Simulation summary

gas-phase fragmentation of the loose ion–neutral complex SnCl₂(OH₂)⁻ to Cl⁻ + SnCl(OH₂) by ωB97M-V//ωB97X-D3(BJ) (remark: not checked against measurements) -> dissociation energy at 0 K 1.96 eV
the gas-phase dissociation SiMe2(NiPr2)⁺ → SiMe2⁺ + NiPr2 by ωB97M-V//ωB97X-D3(BJ) (remark: not checked against measurements) -> dissociation energy at 0 K 5.32 eV